Computed values

formula; space group; case; theory; calculated band gap [eV]
tetragonal Fe2 Pt5 Zn1; I4/mmm, tetragonal; using the Fe2Ni5Zn cell parameters; DFT-HSE06; 0.0